Calculated properties

| formula | symmetry | case | method | remark | result |
|---|---|---|---|---|---|
| TaCo5Al4 | P4/mmm | at 3 GPa | r2SCAN meta-GGA | - | volumetric strain -1.383 % |
| rock-salt InAs | Fm-3m | at 4 GPa | BLYP | - | DOS within ~0.2 eV of E_F 0.643 states/eV per atom; average Fermi velocity 7.652 10⁵ m/s |
| CuNiSr2 | P6_3/mmc | - | vdW-DF2 | - | DOS within ~0.2 eV of E_F 0.784 states/eV per atom |
| Am2O2BrCl | P4mm | +2% biaxial strain in the (100) plane | DFT (PBEsol) | - | unit-cell edge length c 7.224 angstrom; density ρ 9.371 g cm⁻³; average nearest-neighbor distance ⟨d_NN⟩ 2.561 angstrom; shortest bond length from Br to its first coordination sphere 3.192 angstrom; maximum first-shell bond length around bromine 3.450 angstrom; (100) out-of-plane strain -1.391 % |
| AsBiGa2Sn4 | P1 | - | SG4 | doubtful: it includes the strain energy of another functional's geometry | ΔE relative to the I-4 configuration 2.083 meV per atom |
| TlSiP | R3m | - | HSEsol | - | volume per atom 23.9 Å^3/atom |
| V4AlB5 | Amm2 | at 3 GPa | PET-OMAD-S (machine-learned potential) | - | volume per atom 9.2 Å^3/atom |
| ordered Ta1.5Nb0.5WAg | Pmm2 | - | r2SCAN meta-GGA | - | maximum first-shell bond length around tungsten 2.765 angstrom |
| AgAl8IrNi2Rh4 | Imm2 | - | DFT (PBEsol) | - | DOS within ~0.4 eV of E_F 0.432 states/eV per atom |
| FePdPt4Sb | P4/mmm | - | PBEsol+DMFT | - | calculated energy band gap 0.00 eV |
| Fe2AlS2 | I4/mmm | - | DFT (PBEsol) | - | heat of formation -0.29 eV atom⁻¹ |
| Co2NiRu | Cm | +2.25% shear strain between [100] and [010] | DFT (PBEsol) | - | average nearest-neighbor distance ⟨d_NN⟩ 2.455 angstrom; shortest bond length from Ru to its first coordination sphere 2.486 angstrom; maximum first-shell bond length around ruthenium 2.561 angstrom |